[LAK on r2SCAN geometries] a-In-Ga-O (cation ratio In:Ga = 2:1), O atom (bonded to 3 In and 1 Ga; 3.24 Å from the defect) at interstitial H (charge -1; as a hydroxyl; nearest metals Ga at 2.3 Å, Ga at 2.4 Å, In at 2.6 Å, In at 2.8 Å and Ga at 3.0 Å) (remark: such values missed their lab check; a learned potential made the glass; it may ionize in a larger cell; metals trap two of the electrons, and in HSE06 such forms are almost never as stable as charge +1; includes a lasting rearrangement of the glass): oxygen-17 quadrupolar coupling C_Q = -1.37 MHz
[DFT (r2SCAN)] non-crystalline In–Ga–Zn oxide with [In]:[Ga]:[Zn] = 2:3:1, O atom (bonded to 1 In and 2 Ga; to 1 In and 3 Ga without the defect; 2.60 Å from the defect) at an O vacancy holding one H (charge -1; as H on metal; the missing O was bonded to 1 In, 2 Ga and 1 Zn; nearest metals Zn at 1.6 Å, Ga at 2.0 Å, Ga at 2.1 Å, In at 2.5 Å and Ga at 2.9 Å) (remark: such values missed their lab check; a learned potential made the glass; it may ionize in a larger cell; metals trap two of the electrons, and in HSE06 such forms are almost never as stable as charge +1): oxygen-17 quadrupolar coupling C_Q = -4.86 MHz, electric field gradient asymmetry parameter = 0.85
[LAK on r2SCAN geometries] amorphous In-Ga-Zn oxide (In:Ga:Zn = 4:2:3), O atom (bonded to 3 In and 1 Zn; 3.27 Å from the defect) at an O vacancy with one H 3.4 Å away (charge -1; as H on metal; the missing O was bonded to 1 In, 1 Ga and 2 Zn; the metals nearest to the vacant site are In at 1.4 Å, In at 2.1 Å, In at 2.1 Å, Zn at 3.0 Å and Ga at 3.4 Å) (remark: such values missed their lab check; a learned potential made the glass; metals trap two of the electrons, and in HSE06 such forms are almost never as stable as charge +1): oxygen-17 quadrupolar coupling C_Q = -2.41 MHz
[DFT (r2SCAN)] amorphous In-Ga-Zn oxide (In:Ga:Zn = 3:2:1), O atom (bonded to 1 Ga and 2 Zn; 3.73 Å from the defect) at interstitial H (charge +1; as a hydroxyl; nearest metals Ga at 2.5 Å, In at 2.6 Å, Ga at 2.6 Å, In at 2.7 Å and In at 2.8 Å) (remark: such values missed their lab check; a learned potential made the glass): oxygen-17 quadrupolar coupling C_Q = 5.42 MHz, electric field gradient asymmetry parameter = 0.24
[DFT (r2SCAN)] non-crystalline In–Ga–Zn oxide with [In]:[Ga]:[Zn] = 1:4:1, O atom (bonded to 3 Ga; 2.98 Å from the defect) at an O vacancy (charge 0; the missing O was bonded to 1 In and 3 Ga; nearest metals Ga at 1.5 Å, Ga at 2.0 Å, Ga at 2.4 Å, In at 2.5 Å and Ga at 3.2 Å) (remark: such values missed their lab check; a learned potential made the glass): oxygen-17 quadrupolar coupling C_Q = 5.14 MHz, electric field gradient asymmetry parameter = 0.21
[LAK on r2SCAN geometries] amorphous In-Ga oxide (In:Ga = 1:5), O atom (bonded to 3 Ga; 2.61 Å from the defect) at interstitial H (charge -1; as H on metal; nearest metals Ga at 1.5 Å, Ga at 2.7 Å, Ga at 2.8 Å, Ga at 2.9 Å and Ga at 3.1 Å) (remark: such values missed their lab check; a learned potential made the glass; usually not the lowest form at this charge): oxygen-17 quadrupolar coupling C_Q = 5.70 MHz
[LAK on r2SCAN geometries] a-In-Ga-O (cation ratio In:Ga = 1:1), O atom (bonded to 1 In and 2 Ga; 3.20 Å from the defect) at an O vacancy (charge +2; the missing O was bonded to 1 In and 2 Ga; nearest metals Ga at 2.1 Å, In at 2.3 Å, Ga at 2.4 Å, Ga at 3.0 Å and In at 3.5 Å) (remark: such values missed their lab check; a learned potential made the glass): oxygen-17 quadrupolar coupling C_Q = 4.67 MHz
[LAK on r2SCAN geometries] a-Ga-Zn-O (cation ratio Ga:Zn = 5:1), O atom (bonded to 4 Ga; 3.18 Å from the defect) at interstitial H (charge +1; as a hydroxyl; nearest metals Ga at 2.3 Å, Ga at 2.4 Å, Ga at 2.7 Å, Ga at 2.9 Å and Ga at 3.1 Å) (remark: such values missed their lab check; a learned potential made the glass; the sign means little, as η is near 1): oxygen-17 quadrupolar coupling C_Q = -2.65 MHz
[LAK on r2SCAN geometries] non-crystalline In–Ga–Zn oxide with [In]:[Ga]:[Zn] = 4:1:1, O atom (bonded to 2 In and 2 Zn; 3.68 Å from the defect) at an O vacancy with one H 3.6 Å away (charge -1; as H on metal; the missing O was bonded to 2 In, 1 Ga and 1 Zn; the metals nearest to the vacant site are Zn at 1.8 Å, In at 1.8 Å, Zn at 2.5 Å, In at 2.7 Å and In at 3.5 Å) (remark: such values missed their lab check; a learned potential made the glass; it may ionize in a larger cell; metals trap two of the electrons, and in HSE06 such forms are almost never as stable as charge +1): oxygen-17 quadrupolar coupling C_Q = 1.81 MHz
[DFT (r2SCAN)] non-crystalline In–Ga–Zn oxide with [In]:[Ga]:[Zn] = 5:1:6, O atom (bonded to 2 In and 1 Zn at 1.94 to 2.22 Å), sample 7, generated by quenching, no defect introduced (remark: such values missed their lab check; a learned potential made the glass; the sign means little, as η is near 1): oxygen-17 quadrupolar coupling C_Q = 2.52 MHz, electric field gradient asymmetry parameter = 0.96
[LAK on r2SCAN geometries] a-In-Zn-O (cation ratio In:Zn = 1:3), O atom (bonded to 4 Zn; 3.74 Å from the defect) at an O vacancy with one H 2.1 Å away (charge -1; as H on metal; the missing O was bonded to 2 In and 2 Zn; the metals nearest to the vacant site are Zn at 1.7 Å, In at 2.0 Å, Zn at 2.3 Å, In at 2.6 Å and Zn at 2.6 Å) (remark: such values missed their lab check; a learned potential made the glass; it may ionize in a larger cell; metals trap two of the electrons, and in HSE06 such forms are almost never as stable as charge +1): oxygen-17 quadrupolar coupling C_Q = 2.84 MHz
[HSE06 on r2SCAN geometries] non-crystalline In–Ga–Zn oxide with [In]:[Ga]:[Zn] = 3:1:2, O atom (bonded to 2 In and 2 Zn; 3.78 Å from the defect) at an O vacancy with one H 2.1 Å away (charge -1; as H on metal; the missing O was bonded to 3 In; the metals nearest to the vacant site are In at 1.8 Å, In at 2.1 Å, In at 2.5 Å, In at 3.7 Å and In at 3.7 Å) (remark: such values missed their lab check; a learned potential made the glass; the structure isn't a minimum in HSE06; it may ionize in a larger cell; metals trap two of the electrons, and in HSE06 such forms are almost never as stable as charge +1): oxygen-17 quadrupolar coupling C_Q = 2.61 MHz
[DFT (r2SCAN)] non-crystalline In–Ga–Zn oxide with [In]:[Ga]:[Zn] = 1:3:6, O atom (bonded to 4 Zn; 3.50 Å from the defect) at interstitial H (charge +1; as a hydroxyl; nearest metals Zn at 2.3 Å, Zn at 2.4 Å, Ga at 2.5 Å, Zn at 2.6 Å and Ga at 2.7 Å) (remark: such values missed their lab check; a learned potential made the glass): oxygen-17 quadrupolar coupling C_Q = -1.36 MHz, electric field gradient asymmetry parameter = 0.76
[DFT (r2SCAN)] a-Ga-Zn-O (cation ratio Ga:Zn = 1:5), O atom (bonded to 1 Ga and 3 Zn; 3.84 Å from the defect) at interstitial H (charge +1; as a hydroxyl; nearest metals Zn at 2.4 Å, Ga at 2.5 Å, Zn at 2.6 Å, Zn at 2.6 Å and Zn at 2.8 Å) (remark: such values missed their lab check; a learned potential made the glass; includes a lasting rearrangement of the glass): oxygen-17 quadrupolar coupling C_Q = 3.96 MHz, electric field gradient asymmetry parameter = 0.15
[DFT (r2SCAN)] a-Ga-Zn-O (cation ratio Ga:Zn = 1:1), O atom (bonded to 2 Ga and 1 Zn; 2.67 Å from the defect) at an O vacancy (charge +2; the missing O was bonded to 2 Ga and 1 Zn; nearest metals Zn at 1.5 Å, Ga at 2.1 Å, Ga at 2.9 Å, Zn at 3.1 Å and Ga at 3.3 Å) (remark: such values missed their lab check; a learned potential made the glass; includes a lasting rearrangement of the glass): oxygen-17 quadrupolar coupling C_Q = 4.85 MHz, electric field gradient asymmetry parameter = 0.09
[LAK on r2SCAN geometries] a-In-Zn-O (cation ratio In:Zn = 5:1), O atom (bonded to 4 In; 3.55 Å from the defect) at interstitial H (charge +1; as a hydroxyl; nearest metals In at 2.6 Å, In at 2.7 Å, In at 2.7 Å, In at 2.8 Å and In at 2.8 Å) (remark: such values missed their lab check; a learned potential made the glass): oxygen-17 quadrupolar coupling C_Q = 1.32 MHz
[LAK on r2SCAN geometries] a-In-Ga-O (cation ratio In:Ga = 1:2), O atom (bonded to 3 Ga; 3.78 Å from the defect) at an O vacancy holding one H (charge -1; as H on metal; the missing O was bonded to 3 Ga; nearest metals Ga at 1.6 Å, In at 2.2 Å, Ga at 2.3 Å, Ga at 2.9 Å and Ga at 3.4 Å) (remark: such values missed their lab check; a learned potential made the glass; metals trap two of the electrons, and in HSE06 such forms are almost never as stable as charge +1): oxygen-17 quadrupolar coupling C_Q = 5.51 MHz
[HSE06 on r2SCAN geometries] amorphous InGaZnO4 generated with a cooling rate of 3 K/ps, O atom (bonded to 2 In and 1 Ga; to 2 In and 2 Ga without the defect; 2.98 Å from the defect) at an O vacancy holding one H (charge +1; as H on metal; the missing O was bonded to 1 In, 1 Ga and 1 Zn; nearest metals Ga at 1.9 Å, Zn at 1.9 Å, In at 2.2 Å, Ga at 3.5 Å and Ga at 3.5 Å) (remark: such values missed their lab check; a learned potential made the glass): oxygen-17 quadrupolar coupling C_Q = 4.28 MHz
[HSE06 on r2SCAN geometries] amorphous In-Ga oxide (In:Ga = 3:1), O atom (bonded to 3 In and 1 Ga at 1.86 to 2.50 Å), defect-free, quenched sample 7 (remark: such values missed their lab check; a learned potential made the glass; the sign means little, as η is near 1): oxygen-17 quadrupolar coupling C_Q = -3.23 MHz
[LAK on r2SCAN geometries] amorphous In-Ga-Zn oxide (In:Ga:Zn = 1:3:2), O atom (bonded to 2 Ga and 2 Zn; to 2 Ga and 1 Zn without the defect; 2.80 Å from the defect) at an O vacancy with one H 3.6 Å away (charge -1; as H on metal; the missing O was bonded to 1 Ga and 3 Zn; the metals nearest to the vacant site are Zn at 1.2 Å, Ga at 1.6 Å, Zn at 2.4 Å, Ga at 3.0 Å and Ga at 3.5 Å) (remark: such values missed their lab check; a learned potential made the glass; metals trap two of the electrons, and in HSE06 such forms are almost never as stable as charge +1): oxygen-17 quadrupolar coupling C_Q = -2.82 MHz
[HSE06 on r2SCAN geometries] non-crystalline In–Ga–Zn oxide with [In]:[Ga]:[Zn] = 3:1:1, O atom (bonded to 1 In and 2 Zn; 3.55 Å from the defect) at interstitial H (charge -1; as a hydroxyl; nearest metals Zn at 2.4 Å, Zn at 2.7 Å, In at 2.7 Å, In at 2.9 Å and In at 2.9 Å) (remark: such values missed their lab check; a learned potential made the glass; metals trap two of the electrons, and in HSE06 such forms are almost never as stable as charge +1; includes a lasting rearrangement of the glass): oxygen-17 quadrupolar coupling C_Q = 4.73 MHz
[DFT (r2SCAN)] a-In-Zn-O (cation ratio In:Zn = 2:1), O atom (bonded to 3 In and 1 Zn; 2.75 Å from the defect) at an O vacancy holding one H (charge +1; as H on metal; the missing O was bonded to 3 In and 1 Zn; nearest metals In at 2.1 Å, Zn at 2.4 Å, In at 2.6 Å, In at 2.7 Å and In at 3.0 Å) (remark: such values missed their lab check; a learned potential made the glass; includes a lasting rearrangement of the glass): oxygen-17 quadrupolar coupling C_Q = 0.57 MHz, electric field gradient asymmetry parameter = 0.88
[HSE06 on r2SCAN geometries] a-Ga2O3, O atom (bonded to 3 Ga; 2.90 Å from the defect) at interstitial H (charge -1; as a hydroxyl; nearest metals Ga at 2.5 Å, Ga at 2.6 Å, Ga at 3.1 Å, Ga at 3.1 Å and Ga at 3.2 Å) (remark: such values missed their lab check; a learned potential made the glass; metals trap two of the electrons; includes a lasting rearrangement of the glass): oxygen-17 quadrupolar coupling C_Q = 3.96 MHz
[DFT (r2SCAN)] non-crystalline In–Ga–Zn oxide with [In]:[Ga]:[Zn] = 2:1:3, O atom (bonded to 1 In, 1 Ga and 1 Zn; 2.93 Å from the defect) at interstitial H (charge -1; as H on metal; nearest metals Zn at 1.6 Å, Zn at 1.7 Å, Ga at 2.5 Å, Zn at 2.5 Å and Ga at 3.0 Å) (remark: such values missed their lab check; a learned potential made the glass; usually not the lowest form at this charge): oxygen-17 quadrupolar coupling C_Q = -6.00 MHz, electric field gradient asymmetry parameter = 0.66
[HSE06 on r2SCAN geometries] a-In-Zn-O (cation ratio In:Zn = 1:5), O atom (bonded to 1 In and 2 Zn; to 1 In and 3 Zn without the defect; 2.71 Å from the defect) at an O vacancy holding two H (charge 0; as two H on metals; the missing O was bonded to 4 Zn; nearest metals Zn at 1.7 Å, Zn at 2.0 Å, Zn at 2.1 Å, Zn at 2.6 Å and In at 3.1 Å) (remark: such values missed their lab check; a learned potential made the glass): oxygen-17 quadrupolar coupling C_Q = 4.44 MHz
[DFT (r2SCAN)] non-crystalline In–Ga–Zn oxide with [In]:[Ga]:[Zn] = 2:1:1, O atom (bonded to 1 In, 1 Ga and 2 Zn; 2.97 Å from the defect) at an O vacancy holding one H (charge -1; as H on metal; the missing O was bonded to 1 In, 1 Ga and 1 Zn; nearest metals Zn at 1.5 Å, Ga at 1.8 Å, In at 2.0 Å, Ga at 2.7 Å and Zn at 3.5 Å) (remark: such values missed their lab check; a learned potential made the glass; the structure isn't a minimum in HSE06; it may ionize in a larger cell; metals trap two of the electrons, and in HSE06 such forms are almost never as stable as charge +1): oxygen-17 quadrupolar coupling C_Q = 2.50 MHz, electric field gradient asymmetry parameter = 0.40
[HSE06 on r2SCAN geometries] a-Ga-Zn-O (cation ratio Ga:Zn = 1:2), O atom (bonded to 1 Ga and 2 Zn at 1.82 to 2.00 Å), sample 3, generated by quenching, no defect introduced (remark: such values missed their lab check; a learned potential made the glass): oxygen-17 quadrupolar coupling C_Q = -4.89 MHz
[HSE06 on r2SCAN geometries] non-crystalline In–Ga–Zn oxide with [In]:[Ga]:[Zn] = 10:1:1, O atom (bonded to 4 In; 3.32 Å from the defect) at interstitial H (charge -1; as a hydroxyl; nearest metals In at 2.7 Å, In at 2.8 Å, In at 2.8 Å, In at 3.0 Å and In at 3.0 Å) (remark: such values missed their lab check; a learned potential made the glass; metals trap two of the electrons, and in HSE06 such forms are almost never as stable as charge +1; includes a lasting rearrangement of the glass): oxygen-17 quadrupolar coupling C_Q = 2.92 MHz
[LAK on r2SCAN geometries] a-In-Zn-O (cation ratio In:Zn = 1:2), O atom (bonded to 1 In and 3 Zn; 2.86 Å from the defect) at an O vacancy (charge 0; the missing O was bonded to 2 In and 2 Zn; nearest metals Zn at 1.5 Å, Zn at 1.6 Å, In at 2.3 Å, In at 2.6 Å and Zn at 2.9 Å) (remark: such values missed their lab check; a learned potential made the glass): oxygen-17 quadrupolar coupling C_Q = -2.30 MHz
[HSE06 on r2SCAN geometries] a-Ga-Zn-O (cation ratio Ga:Zn = 2:1), O atom (bonded to 3 Zn at 1.86 to 1.90 Å), sample 3, generated by quenching, no defect introduced (remark: such values missed their lab check; a learned potential made the glass): oxygen-17 quadrupolar coupling C_Q = 5.67 MHz
[DFT (r2SCAN)] non-crystalline In–Ga–Zn oxide with [In]:[Ga]:[Zn] = 1:1:2, O atom (bonded to 1 Ga and 2 Zn; 2.93 Å from the defect) at an O vacancy (charge 0; the missing O was bonded to 2 Ga and 1 Zn; nearest metals Zn at 1.5 Å, Ga at 1.8 Å, Ga at 2.1 Å, Zn at 3.1 Å and Zn at 3.3 Å) (remark: such values missed their lab check; a learned potential made the glass; includes a lasting rearrangement of the glass): oxygen-17 quadrupolar coupling C_Q = 4.01 MHz, electric field gradient asymmetry parameter = 0.67